With PBEsol+D3(BJ), we obtain for CaS2O6 [R3, rhombohedral] (remark: doubtful) a reciprocal of the direction-averaged inverse hole effective mass of 1.987 m_e.
With TASK, we obtain for Rh4As4SO3 [Cm, monoclinic] a reciprocal of the direction-averaged inverse hole effective mass of 0.645 m_e.
Calculations on ZnIn2Te2Se2 [C2] with r2SCAN yield a reciprocal of the direction-averaged inverse hole effective mass of 0.248 m_e.
Calculations on Mg4SnSe5 [Immm] with r2SCAN yield a reciprocal of the direction-averaged inverse hole effective mass of 0.216 m_e.
Calculations on BeMgGe2As4 [I-4, tetragonal] with optPBE-vdW yield a reciprocal of the direction-averaged inverse hole effective mass of 0.144 m_e.
Calculations on CaKI2Br [P1, triclinic] with MS-PBEl (remark: doubtful) yield a reciprocal of the direction-averaged inverse hole effective mass of 3.546 m_e.
Calculations on InFrO2 [I-42d, tetragonal] with PBEsol yield a reciprocal of the direction-averaged inverse hole effective mass of 2.909 m_e, a Hill shear modulus of 16.80 GPa, an E_VRH of 45.25 GPa, a second-order elastic constant C11 of 100.7 GPa and a second-order elastic constant C12 of 36.25 GPa.
Calculations on BaHCl2 [P2/m, monoclinic] with N12 (remark: doubtful) yield a reciprocal of the direction-averaged inverse hole effective mass of 1.306 m_e.
With PBEsol, we obtain for pyrochlore Zr2Lu2O7 [Fd-3m, cubic] a reciprocal of the direction-averaged inverse hole effective mass of 1.211 m_e, a Hill shear modulus of 91.95 GPa, an E_VRH of 235.4 GPa, a second-order elastic constant C11 of 321.3 GPa and a second-order elastic constant C12 of 107.1 GPa.
With AM05, we obtain for MgBaSF2 [P4mm, tetragonal] (remark: doubtful) a reciprocal of the direction-averaged inverse hole effective mass of 0.767 m_e.
Calculations on GaIn3LuN5 [R3m, rhombohedral] with r2SCAN yield a reciprocal of the direction-averaged inverse hole effective mass of 0.529 m_e.
With r2SCAN, we obtain for BaAgAuSe2 [Cmme] a reciprocal of the direction-averaged inverse hole effective mass of 0.353 m_e.